Simulation summary

crystal; symmetry; method; result
CdCeNaCl₆; P3̄1c; r2SCAN+U; "per-atom electron population of the occupied Ce(5d) states 1.5; per-atom electron population of the occupied Ce(4f) states 1.2; centroid of the occupied Ce 4f PDOS (E_VBM = 0) -0.21 eV; per-atom electron population of the occupied Cd(4d) states 10; centroid of the occupied Cd 4d PDOS (E_VBM = 0) -8.16 eV; per-atom electron population of the occupied Cl(3p) states 5.5"
ZrScY₂Sb₄; P2/m; r2SCAN+rVV10; "per-atom electron population of the occupied Y(4d) states 2.1; per-atom electron population of the occupied Sc(3d) states 1.8; normalized first moment of the occupied Sc 3d projected density of states about EF -2.50 eV; per-atom electron population of the occupied Zr(4d) states 3.0; normalized first moment of the occupied Zr 4d projected density of states about EF -2.80 eV; per-atom electron population of the occupied Sb(5s) states 1.5"
InCuZr; P6₃mc; r2SCAN; "per-atom electron population of the occupied Zr(4d) states 3.0; normalized first moment of the occupied Zr 4d projected density of states about EF -1.88 eV; per-atom electron population of the occupied Cu(3d) states 9.6; normalized first moment of the occupied Cu 3d projected density of states about EF -3.30 eV; per-atom electron population of the occupied In(5s) states 1.2; normalized first moment of the occupied In 5s projected density of states about EF -6.08 eV"
AlPdBaSi₂; I4̄m2; r2SCAN; "per-atom electron population of the occupied Ba(5p) states 5.9; normalized first moment of the occupied Ba 5p projected density of states about EF -13.12 eV; per-atom electron population of the occupied Pd(4d) states 9.3; normalized first moment of the occupied Pd 4d projected density of states about EF -3.40 eV; per-atom electron population of the occupied Al(3p) states 2.2; normalized first moment of the occupied Al 3p projected density of states about EF -4.33 eV"
SbP₂O₆F; C2/c; r2SCAN; "per-atom electron population of the occupied O(2p) states 5.0; centroid of the occupied O 2p PDOS (E_VBM = 0) -3.69 eV; per-atom electron population of the occupied F(2p) states 5.6; centroid of the occupied F 2p PDOS (E_VBM = 0) -3.25 eV"
MnLa₃N₅; I4/mcm; r2SCAN; "per-atom electron population of the occupied La(5d) states 1.4; normalized first moment of the occupied La 5d projected density of states about EF -3.10 eV; per-atom electron population of the occupied La(4f) states 0.2; normalized first moment of the occupied La 4f projected density of states about EF -2.03 eV; per-atom electron population of the occupied Mn(3d) states 5.0; normalized first moment of the occupied Mn 3d projected density of states about EF -4.64 eV"
TaAmSr₂O₆; P2₁/c; r2SCAN; "per-atom electron population of the occupied O(2p) states 5.0; centroid of the occupied O 2p PDOS (E_VBM = 0) -4.11 eV"
Zn₃K₂O₄; C2/c; r2SCAN; "per-atom electron population of the occupied K(3p) states 5.9; centroid of the occupied K 3p PDOS (E_VBM = 0) -13.01 eV; per-atom electron population of the occupied Zn(3d) states 9.9; centroid of the occupied Zn 3d PDOS (E_VBM = 0) -4.80 eV; per-atom electron population of the occupied O(2p) states 5.4; centroid of the occupied O 2p PDOS (E_VBM = 0) -2.30 eV"
Au₃YLa₂; Cmmm; r2SCAN; "per-atom electron population of the occupied La(5d) states 2.3; normalized first moment of the occupied La 5d projected density of states about EF -2.41 eV; per-atom electron population of the occupied La(4f) states 0.2; normalized first moment of the occupied La 4f projected density of states about EF -2.04 eV; per-atom electron population of the occupied Y(4d) states 2.0; normalized first moment of the occupied Y 4d projected density of states about EF -2.61 eV"
C₃H₉Cl₃GaOP; Cc; r2SCAN+rVV10; "per-atom electron population of the occupied C(2p) states 3.6; centroid of the occupied C 2p PDOS (E_VBM = 0) -3.30 eV; per-atom electron population of the occupied P(3p) states 2.0; centroid of the occupied P 3p PDOS (E_VBM = 0) -5.29 eV; per-atom electron population of the occupied O(2p) states 4.9; centroid of the occupied O 2p PDOS (E_VBM = 0) -2.62 eV"
Eu₆AsO₁₂; R3̄; r2SCAN; "per-atom electron population of the occupied As(4p) states 1.2; normalized first moment of the occupied As 4p projected density of states about EF -5.23 eV; per-atom electron population of the occupied O(2p) states 4.8; normalized first moment of the occupied O 2p projected density of states about EF -2.39 eV"
AlPd₆Nb; P4/mmm; r2SCAN; "per-atom electron population of the occupied Nb(4d) states 3.9; normalized first moment of the occupied Nb 4d projected density of states about EF -3.61 eV; per-atom electron population of the occupied Pd(4d) states 9.3; normalized first moment of the occupied Pd 4d projected density of states about EF -3.54 eV; per-atom electron population of the occupied Al(3p) states 2.0; normalized first moment of the occupied Al 3p projected density of states about EF -4.26 eV"
AlAuV₂; P4/mmm; r2SCAN; "per-atom electron population of the occupied V(3d) states 4.0; normalized first moment of the occupied V 3d projected density of states about EF -1.46 eV; per-atom electron population of the occupied Au(5d) states 9.5; normalized first moment of the occupied Au 5d projected density of states about EF -5.71 eV; per-atom electron population of the occupied Al(3p) states 2.6; normalized first moment of the occupied Al 3p projected density of states about EF -3.49 eV"
Bi₄PtPd; P4/mmm; r2SCAN+rVV10; "per-atom electron population of the occupied Pd(4d) states 9.3; normalized first moment of the occupied Pd 4d projected density of states about EF -3.24 eV; per-atom electron population of the occupied Pt(5d) states 9.1; normalized first moment of the occupied Pt 5d projected density of states about EF -3.46 eV; per-atom electron population of the occupied Bi(6s) states 1.9; normalized first moment of the occupied Bi 6s projected density of states about EF -10.88 eV"
Sn₂Y₄K₂S₁₁; P4/ncc; r2SCAN+rVV10; "per-atom electron population of the occupied K(3p) states 6.0; centroid of the occupied K 3p PDOS (E_VBM = 0) -12.51 eV; per-atom electron population of the occupied Y(4d) states 1.8; per-atom electron population of the occupied Sn(5s) states 1.2; centroid of the occupied Sn 5s PDOS (E_VBM = 0) -7.53 eV; per-atom electron population of the occupied Sn(5p) states 1.9"
OsCe₆Br₁₀; P1̄; r2SCAN+U; "per-atom electron population of the occupied Ce(5d) states 1.8; centroid of the occupied Ce 5d PDOS (E_VBM = 0) -3.30 eV; per-atom electron population of the occupied Ce(4f) states 1.2; centroid of the occupied Ce 4f PDOS (E_VBM = 0) -1.36 eV; per-atom electron population of the occupied Os(5d) states 6.8; centroid of the occupied Os 5d PDOS (E_VBM = 0) -2.31 eV"